First-principles data

With DFT-PBEsol, we obtain for a sheet of SrO a mean electron mass of 0.83 m_e.

Calculations on InAu7O4 (space group #12) (biaxial ε∥ = +1%, (100) plane) with TPSS (remark: doubtful) yield a mean electron mass of 0.78 m_e.

With PBE+D3(BJ), we obtain for GaBP2 (space group #156) ((0001)-plane biaxial strain: +1.6%, cell clamped out of plane) a mean electron mass of 0.33 m_e.

With DFT-PBEsol, we obtain for ZnY6SiN8 (space group #6) a mean electron mass of 0.38 m_e.

With DFT-PBEsol, we obtain for a two-dimensional crystal of In6TeS5 (uniaxially strained by -1.5% along a shortest lattice vector) a mean electron mass of 0.23 m_e.

Calculations on Cu2CaSnSe4 (space group #121) with DFT-PBEsol yield a mean electron mass of 0.08 m_e.

Calculations on Pb3ZrTi2O9 (space group #25) with GLLB-SC (remark: doubtful) yield a mean electron mass of 1.56 m_e.

With DFT-PBEsol, we obtain for ZrS2 (space group #29) (+0.75% axial strain in the [100] direction) a mean electron mass of 0.76 m_e.